First-principles data

| formula | symmetry | method | result |
|---|---|---|---|
| rhombohedral Mn₅FeBi₆ | R-3, No. 148 | r2SCAN meta-GGA | maximum local magnetic moment 4.11 μB; J_s 0.92 T; magnitude of the spin polarisation of the Fermi-level density of states 4 %; energy advantage of parallel spin alignment over the best alternative arrangement 76 meV per magnetic atom |
| WOBr4 | I4 | r2SCAN meta-GGA | ρ_calc 5.09 g/cc; signed distance to the hull of all other phases (positive above) -32 meV atom⁻¹; cohesive energy 3.70 eV/atom |
| hexagonal Re₂Os(10-10) slab | P6₃/mmc, No. 194 | r²SCAN+rVV10 | surface energy per unit area 3.51 J/m2 |
| Mg2HgCdS4 | Pmm2 | HSE06 hybrid DFT | calculated band gap E_g 2.53 eV |